cubic RbPbBr3 (space group Pm-3m) (on the lattice of CsPbBr3) was studied in GLLB-SC, where its theoretical VBM–CBM gap equals 3.0 eV.